Task: estimate the r²SCAN+rVV10 with HSE06 band edges result for Sb (0001)/InAs (111)A (remark: this method failed a lab check: a barrier's change between two metals on one substrate).
Answer: φBn 0.07 eV and φBp 0.22 eV

Q: What does r2SCAN give for the RhGa/β-Ga₂O₃ (010) interface?
A: The interfacial energy γ is 1.55 J/m².

Q: What does r²SCAN+rVV10 with HSE06 band edges give for Mo0.25W0.75Te2 on ZrS2 (remark: unreliable, as it has next to no gap)?
A: The conduction band lineup (top layer measured from the bottom layer) is 1.177 eV.

Task: estimate the r²SCAN+rVV10 result for Si₂CN₄ (100)/Au (111) (remark: this method missed its lab check).
Answer: out-of-plane static εr of the film 5.12

Task: estimate the r²SCAN+rVV10 result for Be (0001) on N-terminated Ta₂N (11−21) (ε-Fe2N type) (remark: this method failed its lab check).
Answer: work of separation 2.62 J/m², work of adhesion (capped at twice the metal surface energy) 2.62 J/m² and angle of contact 72 deg

Task: estimate the a dielectric-dependent hybrid + SOC result for LaGaO3/Sr0.5Pb0.5TiO3 on SrTiO3(001).
Answer: valence band lineup (first layer measured from the second layer) -1.176 eV, calculated Eg(first layer) 5.777 eV and calculated Eg(second layer) 2.535 eV

Q: What does r²SCAN+rVV10 give for La(001) on TaB(111) (CrB structure)?
A: The work of separation is 3.02 J/m², the work of adhesion (capped at twice the metal surface energy) is 1.68 J/m², the angle of contact is 0 deg and the interfacial separation is 2.29 angstrom.

Task: estimate the r²SCAN with HSE06 band edges result for Ti2N on CdTe(001) (remark: this method failed its lab check).
Answer: φBn -0.08 eV and φBp 1.33 eV